Computed values

Compound, Symmetry, Case, Method, Result
CaFe4Sb12, Im-3, "Si substituting for Sb, 1 in 24", GGA-PBEsol, substitutional energy 0.73 eV
VZrHfS6, #146, "neutral vanadium antisite on the Hf site, calculated in a cell of 36 atoms", r2SCAN+D3(BJ), mean outward displacement of first-shell atoms from the defect site -0.109 Å; largest atomic shift in the host crystal 0.164 Å